Task: estimate the DFT (PBE) result for Nb2TaGeO8 (Pmm2) (at 8 GPa).
Answer: mean density of states in a window of roughly ±0.4 eV centred on E_F 0.378 states/eV per atom

Task: estimate the PET-OMat-S (machine-learned potential) result for MoWN2 (P-6m2) ((0001)-plane biaxial strain: +2%).
Answer: volume per atom 11 Å³/atom

Q: What does PET-OMAD-S (machine-learned potential) give for BiInS3 (R3c)?
A: The single-crystal elastic constant C44 is 18.30 GPa, the Poisson's ratio (Hill) is 0.371, the polycrystalline P-wave velocity is 3.794 km s⁻¹, the polycrystalline shear wave velocity is 1.719 km s⁻¹ and the Debye temperature from elastic constants is 198.9 K.

Task: estimate the DFT (PBE) result for La2NiZnS6 (R-3) (at 1 GPa).
Answer: volume change -1.262 %